{"compound": "ordered Zr0.25Ti0.75S2", "space_group": "R-3m", "method": "GFN1-xTB (tight binding)", "remark": "doubtful: the cell and its end members may not have kept one structure", "energy relative to the composition-weighted average of TiS2 and ZrS2 in their Fd-3m forms [meV/atom]": -42.11}
{"compound": "ZrTiS4", "space_group": "Imma", "method": "WC", "remark": "doubtful: it includes the strain energy of another functional's geometry", "energy relative to the composition-weighted average of TiS2 and ZrS2 in their Fd-3m forms [meV/atom]": 10.65}